Simulation summary

Formula & System & Method & Remark & Quadrupole coupling C_Q of ⁶⁷Zn [MHz] \\
\hline
low-density a-InGaZnO$_4$ (ρ = 5.24 g/cm³) & Zn atom (bonded to 5 O; 3.76 Å from the defect) at an O vacancy holding one H (charge -1; as H on metal; the missing O was bonded to 1 In, 2 Ga and 1 Zn; nearest metals Zn at 1.6 Å, In at 2.0 Å, Ga at 2.3 Å, In at 3.2 Å and Ga at 3.4 Å) & LAK on r2SCAN geometries & such values missed their lab check; a learned potential made the glass; it may ionize in a larger cell; metals trap two of the electrons, and in HSE06 such forms are almost never as stable as charge +1 & -24.3 \\